Task: estimate the LDA result for wurtzite Al0.67Sc0.33N with Mg on 6.25% of the cation sites and compensating vacancies on 2.08% of the N sites (stress-free, one quasi-random Al29Sc16Mg3N47 cell) (remark: the same calculation in HSE06 missed its lab check).
Answer: calculated energy band gap (counting any defect levels) 1.5 eV

Task: estimate the transition-state theory on ωB97M-V//r2SCAN+rVV10 result for the reaction PH3 → PH2* + H* (with the H going to the surface's O) on amorphous HfO₂ with 6.7 OH per 100 Å² of surface (1.19 nm² cell, gas at 10 Pa) (remark: r2SCAN+rVV10 missed its lab check on sticking probabilities; one patch of a glass that a learned potential made; other bonds change too).
Answer: Arrhenius activation energy referenced to the adsorbed state at 250 °C 1.00 eV, log10 of the rate constant from the adsorbed state in s⁻¹ at 250 °C 1.9, log10 of the reverse rate constant in s⁻¹ at 250 °C 9.8 and log10 of the forward rate per site in s⁻¹ at 250 °C, ignoring the reverse reaction -3.7